Calculated properties

We ran r2SCAN on neutral H_i in Na2SVO4F3 (space group P-1, No. 2) (44-atom simulation cell) and found that its greatest distance moved by any host atom is 0.621 Å. When Pt_Cu in intermetallic Rh2CuAl (space group Fm-3m, No. 225) (substitution level 1/8) is calculated with r2SCAN, the substitutional energy is 0.6 eV. When neutral Pd_Al in intermetallic PtPdAgAl (space group P4mm, No. 99) (32-atom simulation cell, with respect to the elemental phases) is calculated with PET-OMAD-S (machine-learned potential), the formation energy E_f is 2.0 eV. We ran PET-MAD-S 1.6 (machine-learned potential) on the palladium bismuth phosphide Pd4BiP (space group Cm, No. 8) and found that its bulk modulus K is 116 GPa. We ran EV93 on Cs2UO2Cl4 (dicesium uranyl tetrachloride) (space group C2/m, No. 12) and found that its theoretical largest Eg near the Fermi energy is 2.420 eV and its theoretical electronic gap between occupied and empty levels is 2.420 eV. We ran HISS on the (010) surface plane of hafnium molybdenum germanide Hf2Mo3Ge4 (space group P2_1/c, No. 14) (film thickness 10.2 Å) and found that its mean density of states in a window of roughly ±0.2 eV centred on EF is 0.276 states/eV per atom. We ran r2SCAN on a neutral Ga vacancy (site 5 of 5) in Ga5AlN6 (space group Pm) (24-atom cell) and found that its average outward displacement of the defect's nearest neighbors is 0.188 Å and its greatest distance moved by any host atom is 0.226 Å. When the (010) surface plane of cesium silver sulfide CsAgS3 (space group C2/c, No. 15) (film thickness 12.9 Å) is calculated with MACE-MPA-0 (machine-learned potential), the surface formation energy is 0.1 J/m2. When the (010) surface plane of CoAsS (cobalt arsenic sulfide) (space group Pca2_1, No. 29) (film thickness 11.0 Å) is calculated with LDA (remark: doubtful: it includes the strain energy of another functional's geometry), the surface formation energy is 1.7 J/m2. We ran PBEsol on the (100) surface plane of intermetallic MnRh5Cu2 (space group I4/mmm, No. 139) (film thickness 7.5 Å) and found that its average nearest-neighbour interatomic distance is 2.562 Å, its distance between the top and bottom atomic planes of the slab is 5.601 Å and its shortest interatomic contact is 2.544 Å. We ran SevenNet-l3i5 (machine-learned potential) on neutral Mn_Pd in strontium palladium manganese germanide SrPdMnGe2 (space group I-4m2, No. 119) (25-atom simulation cell, with respect to the elemental phases) and found that its formation energy E_f is 1.0 eV. When ordered Mg0.5Hg0.5S (space group Cm, No. 8) is calculated with mBEEF, the V/N is 24 Å³/atom. We ran HSE06 on ordered Sr0.5Ca1.5GeS4 (space group C2, No. 5) and found that its calculated density is 2.808 g cm⁻³, its average nearest-neighbour interatomic distance is 2.397 Å, its a-axis lattice constant is 7.632 Å, its b is 12.31 Å, its lattice constant c is 8.569 Å and its lattice parameter β (conventional cell) is 116.4 °. We ran r2SCAN on K4Na2PBi (space group Amm2, No. 38) and found that its theoretical band gap is 0.4 eV. When intermetallic Fe3Co2Ni7 (space group Pmmm, No. 47) is calculated with MACE-MPA-0 (machine-learned potential), the E_form is -0.1 eV/atom. We ran PBEsol on a (0001)-oriented slab of TiGe2 (titanium digermanide) (around 11 Å in thickness) and found that its mean density of states in a window of roughly ±0.2 eV centred on EF is 0.604 states/eV per atom. We ran HSE12s on InGaSe2 (space group P-1) and found that its theoretical band gap is 0.4 eV. When intermetallic Fe8Zn (space group I4/mmm, No. 139) is calculated with r2SCAN, the a-axis lattice constant is 8.520 Å, the lattice constant c is 2.955 Å, the calculated density is 7.928 g cm⁻³, the average nearest-neighbour interatomic distance is 2.476 Å and the shortest interatomic contact is 2.454 Å. We ran HSE06 on the (010) surface plane of cesium calcium cadmium sulfide Cs2CaCd2S4 (space group C2/m, No. 12) (film thickness 6.3 Å) (remark: doubtful: the cell's symmetry or starting geometry may have kept it from a lower structure) and found that its VBM depth below vacuum is 4.2 eV. We ran MACE-MPA-0 (machine-learned potential) on neutral H_i in Pd6Sr2BSi (space group C2/m, No. 12) (30-atom simulation cell, with respect to the elemental phases) and found that its formation energy E_f is 0.0 eV. When SiTe (space group Cmc21) is calculated with HSE06+D3, the V/N is 29 Å³/atom. We ran r2SCAN on a neutral Cd vacancy (site 2 of 3) in Cd5Sn3Se8 (space group R-3m) (32-atom cell, from the pure elements) and found that its formation energy E_f is 1.0 eV. When neutral N_i in barium ruthenium nitride Ba3RuN3 (space group P6_3/m, No. 176) (28-atom simulation cell) is calculated with HSEsol, the mean density of states in a window of roughly ±0.4 eV centred on EF is 0.538 states/eV per atom. When ordered Hf1.25Zr0.75N2O (space group Imm2, No. 44) is calculated with r2SCAN, the energy of mixing ΔE_mix (reference states: Hf2N2O and Zr2N2O, both in space group I4/mmm) is 0.766 meV per atom.